First-principles data

cubic tantalum carbide (Fm-3m, #225), Pt in solid solution, Δμi ≤ 0 and vacancy E_f ≥ 0 as the only bounds on the rich limits, no limits from other compounds by RPBE on r2SCAN geometries (remark: not checked against measurements) → equilibrium activation energy for diffusion by the interstitial mechanism, relative to its most stable site (Ta-rich limit) 7.55 eV, equilibrium activation energy for diffusion by the interstitial mechanism, relative to its most stable site (C-rich limit) 7.25 eV
Ag self-diffusion in the Σ5 (210)[001] symmetric tilt GB of fcc Ag by RPBE (remark: the same calculation in r2SCAN missed its lab check; may depend on the cell's width) → total activation energy for diffusion along [1-20] 0.47 eV, change in diffusion activation energy from bulk to boundary (direction of lowest activation energy) -0.73 eV
cubic aluminum antimonide (F-43m, #216), substitutional Zn impurity at the Al site (Zn_{Al}), charge state -1 by HSE06 (partly with r2SCAN force constants) + T-matrix (remark: not checked against measurements; the defect's scattering is probably a little low; a weak resonance can come from the cell's size) → resonant frequency of phonon–defect scattering 1.6 THz
4H-silicon carbide, Zr at an interstitial site (Zr_{i}), most stable configuration on the diffusion path by hybrid DFT (HSE06) (remark: not checked against measurements) → lowest of the three principal elastic dipole components, charge +4, Fermi level pinned to the VBM (positive = lattice dilation) 18.2 eV, P2 (principal elastic dipole components ordered P1 ≤ P2 ≤ P3, positive = expansive), q = +4, EF = E_VBM 36.7 eV, largest principal value of the elastic dipole tensor in charge state +4 with the Fermi level at the VBM (positive for lattice expansion) 36.7 eV
monoclinic gallium oxide, substitutional Co impurity at the Ga site (Co_{Ga}), charge -1, spin 3/2, on the Ga site with 6 O at a mean 2.00 Å, about Cs symmetry, nucleus: Ga with 4 O at 1.84 Å, 3.44 Å from the atom with the most spin, mean of 2 alike by hybrid DFT (HSE06) (remark: the isotropic part lacks core polarization) → gallium-69 hyperfine parameter along the principal axis of weakest coupling 1.82 MHz, ⁶⁹Ga principal hyperfine coupling constant (second largest in magnitude) 2.49 MHz, gallium-69 hyperfine parameter along the principal axis of strongest coupling 3.24 MHz
an O vacancy with added 2 H near the interface of amorphous HfO2 on amorphous InGa3Zn2O8, 2.5 Å into the amorphous InGa3Zn2O8 from interface 1 by hybrid DFT (HSE06) (remark: one site in one model; one charge is only metastable; the glass itself may hold the carrier; this method missed its lab check) → Fermi level above the amorphous InGa3Zn2O8 VBM at which charge states +1 and 0 have equal formation energy 3.05 eV
amorphous ternary oxide containing gallium and zinc in a mole ratio of 1 to 1, Zn atom (neighbours O at 2.02, 2.02, 2.08, 2.10 and 2.12 Å; nearest metal Ga at 2.90 Å; 4.94 Å from the defect) at an O vacancy (charge +1; the missing O was bonded to 2 Ga and 1 Zn; nearest metals Ga at 1.6 Å, Ga at 1.8 Å, Zn at 2.5 Å, Ga at 3.0 Å and Zn at 3.3 Å) by HSE06 on r2SCAN geometries (remark: a learned potential made the glass; this form is never the stable one in HSE06) → integrated s spin density within the atom's PAW sphere 0.002 electrons, p component of the local spin magnetization in the PAW sphere 0.002 electrons, atomic d spin population ρd within the PAW radius 0.002 electrons
polar orthorhombic (Pca21) Hf0.5Zr0.5O2 with Ca on 3.12% of the cation sites and compensating vacancies on 1.56% of the O sites, stress-free, one quasi-random Zr16Hf15CaO63 cell by DFT-PBEsol (remark: not checked against measurements) → a-axis length 5.245 Å, lattice parameter b 5.039 Å, c lattice parameter 5.077 Å
diamond (carbon), W at an interstitial site (W_{i}), 1 × 10²⁰ neutral defects per cubic centimeter by r2SCAN + T-matrix and Boltzmann transport (remark: this method missed its lab check) → κph at 300 K for a 20 nm phonon-boundary scattering length 56.5 W/mK, κph at 300 K for a 100 nm phonon-boundary scattering length 135 W/mK, κph at 300 K for a 1000 nm phonon-boundary scattering length 223 W/mK
gaseous AuF3, name: gold trifluoride by ωB97X-D3(BJ) → smallest gold–fluorine internuclear separation (central atom to ligand) 1.873 Å, center-to-ligand d_max(Au–F) 1.893 Å, smallest ∠(F–Au–F) 94 deg, largest F–Au–F bond angle 172 deg
gaseous PbH2, name: lead dihydride by CCSD(T)//ωB97X-D3(BJ) (remark: not checked against measurements) → vertical ionisation energy (VIE) 9.04 eV, adiabatic ionisation energy (cation relaxes to weakly associated fragments) 6.69 eV, vertical electron affinity 0.98 eV, electron affinity (adiabatic) 1.03 eV, vertical detachment energy of the anion 1.02 eV
otherwise H-terminated Si(110), band of the symmetric stretch of H bonded to two Si (one mode per cell) at the reacting site after the step Si2H5* → SiH* + SiH4(g) (at two bonded surface atoms (Si-Si2H5 and Si-H)), 1.3 nm² per periodic cell by DFT-PBEsol (remark: not checked against measurements; the product may have lower forms; rough, from few k-points) → in-plane IR intensity per cell (x + y) 150 km/mol
formation of [Ge(C2H3O2)(C2H4O2)(OH)3] and H2O from [Ge(C2H3O2)(OH)3(H2O)] and C2H4O2 in aqueous solution, ligand, in any protonation state: acetate by LC-ωPBE-D3(BJ)/SMD//B3LYP-D4 with no outer waters (remark: not checked against measurements, and ωB97M-V/SMD's mean absolute error on binding constants is 8.1 log units) → log_10 K (25 °C) 0.1
the aqueous conversion of [Ta(C3H2O4)(C3H3O4)(OH)2(H2O)] (distorted octahedral, singlet, ligand bound by 3 carboxyl O, protonated at carboxyl O) to [Ta(C3H2O4)2(OH)(H2O)] (octahedral, singlet, ligand bound by 4 carboxyl O), balanced by liquid water; ligand, in any protonation state: malonate by PBE0-D3(BJ)/SMD//B3LYP-D4 with no outer waters (remark: not checked against measurements) → standard Gibbs free energy change at 25 °C -4.0 kJ mol⁻¹
thermal ALD of Rh on Rh(211) from Rh(CH2CHCH2)3, then O2, doses: 10 Pa for 2 s then 100 Pa for 10 s, with 5 s purges by a mean-field microkinetic model on RPBE//rev-vdW-DF2 (worse than guessing on published processes) (remark: this model missed its lab check; every site acts as a step edge in the model; the precursor already loosens a ligand as it lands; the model has no sink for the precursor's carbon, so any that stays limits growth; saturation is unsure, as dense layers rebuild the surface; no growth of Rh, with solid C favoured; that may be false, as this functional puts deposition too far uphill) → net Rh gain per ALD cycle at a substrate temperature of 100 °C 0.00 atoms/nm²
Ca-substituted ZnO in the rocksalt structure (Ca cation-site fraction 25%), stress-free, Zn36Ca12O48 SQS supercell, one configuration by DFT (r2SCAN) (remark: the same calculation in r2SCAN+rVV10 missed its lab check) → E − Ewz 94.4 meV per formula unit
reaction Cu(acac)2* → Cu(acac)* + acac* on Al-terminated θ-CuAl2(001) precovered with 1.6 acac per nm², 1.83 nm² cell, acac: acetylacetonate by harmonic transition-state theory on RPBE//rev-vdW-DF2 (remark: the barrier may be far too high, as the path may not begin at the reactant's lowest pose; the saddle has no imaginary mode on a rigid slab; the surface itself rearranges; may be too fast, as any rise to the separated fragments isn't counted) → common logarithm of the reaction probability per surface collision from the gas phase at 300 °C, layer blocking not included -10.2
baddeleyite-type hafnium oxide, substitutional Be impurity at the Hf site (Be_{Hf}), using elemental reference phases for the atomic chemical potentials by rev-vdW-DF2 with HSE06 band edges (remark: not checked against measurements) → formation energy with the Fermi level at midgap 5.20 eV, most stable charge state with the Fermi level at midgap -2 e
gas-phase DEA reaction ScCl3(C2H4) + e⁻ → ScCl2(C2H4)⁻ + Cl by r2SCAN-D4//ωB97X-D3(BJ) (remark: not checked against measurements) → thermodynamic threshold energy at 0 K 2.60 eV
β-Si3N4(10-10) with NH2 and NH coverages of 4.5 and 4.5 nm⁻², band of the N-H stretch of NH bonded to two Si (6 modes per cell), 1.3 nm² per periodic cell by HSE06-D3(BJ) → avg. bond length (stretching bonds) 1.011 Å
(2×1) oxygen-covered Mo(110) surface (½ ML in threefold sites), reaction H2 → H* + H* (with one H going to the surface's O), in-plane cell area 1.12 nm² by rev-vdW-DF2//r2SCAN+rVV10 (remark: r2SCAN+rVV10 missed its lab check on barriers) → reaction barrier from the adsorbed state 0.67 eV, transition-state energy referenced to the reactants at infinite separation 0.64 eV
interstitial O near the interface of amorphous HfO2 on amorphous InGaZn4O7, 1.9 Å into the amorphous HfO2 from interface 1, bonded to 2 Hf + 1 O at charge +2, bonded to 4 Hf at charge -2 by TASK (remark: one site in one model; a metastable level in HSE06; the glass itself may hold the carrier; the same calculation in HSE06 missed its lab check) → Fermi level above the amorphous InGaZn4O7 VBM at which charge states -1 and -2 have equal formation energy 0.46 eV
Mo atom inserted into amorphous GeO2, Fermi level at the middle of the band gap by HSE06 on r2SCAN geometries (remark: not checked against measurements; a learned potential made the glass; a higher charge may be more stable) → energetically favoured charge state 1 e
HCl_ads → Cl_ads + H_ads on tetragonal-phase WSi2(112), Si-terminated by RPBE//rev-vdW-DF2 (remark: not checked against measurements) → reaction energy E_rxn, non-interacting separate adsorbates -1.83 eV